Calculated properties

Q: What does RPBE give for oxygen at the coincidence-lattice interface between the (111) face of Rh and the (001) face of TiN (one solute atom per 1.00 nm², matched at 16:11 surface cells, rotated by 4.3°, TiN strained by 2.4% and -0.8%) (remark: not checked against measurements; an idealized interface, with no sites tried inside the TiN)?
A: The segregation energy from an interstitial site in bulk Rh (negative if bound) (most stable site) is -1.96 eV.